Task: estimate the r2SCAN result for Ga₈SbAs₇ (F4̄3m).
Answer: G 45 GPa and elastic modulus (E) 111 GPa

Q: What does r2SCAN give for AlZn₂Ti₅ (P4/mmm)?
A: The G is 62 GPa and the elastic modulus (E) is 158 GPa.

Q: What does r2SCAN give for Ir₂Ra₃O₉ (R3̄c)?
A: The G is 31 GPa and the elastic modulus (E) is 81 GPa.

Q: What does r2SCAN give for Al₃CuNb₂ (R3̄m)?
A: The G is 126 GPa and the elastic modulus (E) is 301 GPa.

Q: What does r2SCAN give for AlAu₆Mg₈ (R3̄)?
A: The G is 35 GPa and the elastic modulus (E) is 92 GPa.

Q: What does r2SCAN give for NiZnLa₂O₆ (R3̄)?
A: The G is 61 GPa and the elastic modulus (E) is 164 GPa.

Q: What does r2SCAN give for MgHgTe2 (R3m)?
A: The G is 14 GPa and the elastic modulus (E) is 36 GPa.

Q: What does r2SCAN give for Hf2Cr3Si (P63/mmc)?
A: The G is 87 GPa and the elastic modulus (E) is 213 GPa.

Task: estimate the r2SCAN result for LuZnGaO4 (P2/m).
Answer: G 67 GPa and elastic modulus (E) 179 GPa

Q: What does r2SCAN give for PtBa₄O₆ (R3̄c)?
A: The G is 39 GPa and the elastic modulus (E) is 102 GPa.

Q: What does r2SCAN give for MnCo₂Ge (Fm3̄m)?
A: The G is 108 GPa and the elastic modulus (E) is 277 GPa.

Q: What does r2SCAN give for Al₅GaMn₄ (C2/m)?
A: The G is 68 GPa and the elastic modulus (E) is 163 GPa.

Task: estimate the r2SCAN result for IrAl₂O₆ (P4₂/mnm).
Answer: G 129 GPa and elastic modulus (E) 329 GPa

Q: What does PBEsol give for Nd3MnBi5 (P63/mcm)?
A: The G is 21 GPa and the elastic modulus (E) is 57 GPa.

Task: estimate the r2SCAN result for GaMg₂PN₄ (Pc).
Answer: G 98 GPa and elastic modulus (E) 246 GPa

Task: estimate the r2SCAN result for Ca₂Sr₂Sb₂O (I4/mmm).
Answer: G 35 GPa and elastic modulus (E) 85 GPa

Task: estimate the r²SCAN+rVV10 result for BiTeSe (C2/m).
Answer: G 14 GPa and elastic modulus (E) 37 GPa

Q: What does r2SCAN give for WKSbO₆ (Ima2)?
A: The G is 66 GPa and the elastic modulus (E) is 162 GPa.

Task: estimate the r2SCAN result for Sm₃Ge₂Si₂ (Immm).
Answer: G 56 GPa and elastic modulus (E) 139 GPa

Q: What does r²SCAN+U+rVV10 give for Ti₃GeO₈ (Cmmm)?
A: The G is 126 GPa and the elastic modulus (E) is 321 GPa.

Q: What does PBEsol give for Hf₆N₅ (C2/m)?
A: The G is 136 GPa and the elastic modulus (E) is 346 GPa.

Task: estimate the r2SCAN result for Ag₄Pd₃ (Immm).
Answer: G 42 GPa and elastic modulus (E) 115 GPa

Task: estimate the r²SCAN+rVV10 result for Sc4SiTe3 (P63/mmc).
Answer: G 45 GPa and elastic modulus (E) 111 GPa

Task: estimate the r²SCAN+rVV10 result for SnBa₄Sb (I4₁/amd).
Answer: G 10 GPa and elastic modulus (E) 27 GPa